| crystal | system | functional | remark | result |
|---|---|---|---|---|
| polar orthorhombic (Pca21) Hf0.5Zr0.5O2 with Al on 12.5% of the cation sites and Nb on 12.5% of the cation sites | stress-free, one quasi-random Hf12Zr12Al4Nb4O64 cell, single domain, axis 1 the long one and 3 along the polarization as counted from fluorite | DFT (LDA) | not checked against measurements; uncertain, as one strain is very soft; functionals disagree widely | 33 component of the piezoelectric strain tensor d -2.5 pm/V |
| bare (100) face of TiN | reaction Mo(PhEt)2 → Mo(PhEt)* + PhEt* (Mo(PhEt)2 = bis(ethylbenzene)molybdenum) at a full inhibitor layer of aniline (bound by aniline → C6H6N* + ½ H2; 4.5 per nm²), less one molecule per cell,, 1.78 nm² supercell, gas pressure 10 Pa | transition-state theory on rev-vdW-DF2//r²SCAN+rVV10 | not checked against measurements; from a constrained structure, not a true saddle; with estimated vibrations | log10(k/s⁻¹) from the adsorbed state at 250 °C -38.0 |